Calculated properties

tetragonal CaMnAs₂ (I4/mmm), at 1.5 GPa / GAM / net moment: 0.00 μB per atom